DFT results

[r²SCAN] O interstitial in amorphous InGaZnO4, at a site where it rests at charge 0 as a peroxide ion, with O bonded to Ga at 2.00 Å, Zn at 2.28 Å, and O bonded to Ga at 1.93 Å, Zn at 2.14 Å, In at 2.43 Å (remark: a learned potential made the glass; not checked against measurements, and a related check on crystals missed; the RPA puts such levels lower in energy; one site in one model): Ec − ε(0/-2) = 0.89 eV